Simulation summary

| compound | case | method | remark | zero-point shift in the energy of the molecular precursor state at the bond (free gas and empty glass as reference) [eV] | ZPE correction to the TS energy (relative to the gas-phase molecule and the empty glass) [eV] | ΔZPE of reaction (free gas + empty glass → reacted glass + gas-phase by-product) [eV] |
|---|---|---|---|---|---|---|
| a-SiN:H with 20 at.% H (Si$_{44}$N$_{62}$H$_{26}$ model) | reaction Si-H + HBr → Si-Br + H2 of one molecule with one Si-H bond, at one 1.48 Å bond picked as typical, with the attacked Si bonded to 1 H and 3 N, and the leaving H to 1 Si | r2SCAN+rVV10 | the glass is a bond-switching model | 0.07 | 0.04 | -0.10 |
| a-SiC:H with 42 at.% H (modeled as Si$_{40}$C$_{44}$H$_{60}$) | reaction Si-H + HF → Si-F + H2 of one molecule with one Si-H bond, at one 1.49 Å bond picked for a low transition state, with the attacked Si bonded to H at 1.49, C at 1.86, C at 1.90 and C at 1.92 Å, and the leaving H to 1 Si | r2SCAN+rVV10 | the glass is a bond-switching model | 0.05 | -0.03 | -0.14 |